DFT results

compound  symmetry  functional  result  experimental value
NiAs-type MnO  P63/mmc  r2SCAN meta-GGA  formation energy from the elements -1.8 eV per atom  MnO (manganosite, Fm-3m): formation enthalpy -92 kcal/mol (298 K)
Cd2FeO4  Pbam, #55  r2SCAN+U  V/N 12 Å3/atom  -
Li2N2Ti  P-3m1, #164  r2SCAN meta-GGA  compression modulus 136 GPa  -
SrCaSi2N4  P-1  r2SCAN meta-GGA  V/N 13 Å3/atom  -
Mg2Mn2Sn3Sr2  I4mm, #107  r2SCAN meta-GGA  V/N 27 Å3/atom  -
MnRu2Te  Fm-3m, #225  GGA-PBE  maximum local magnetic moment 3.68 μB; saturation magnetization 0.91 T; modulus of the electron spin polarization P(EF) 83 %; ferromagnetic stabilization energy relative to the lowest competing magnetic order 92 meV per magnetic atom  -
La2CrO4  I4/m  r2SCAN+U  net spin moment 0.0 μB per atom  -
CaCo2O4  Pmmn, #59  r2SCAN+U  shear modulus of elasticity 79 GPa; Young modulus 204 GPa  -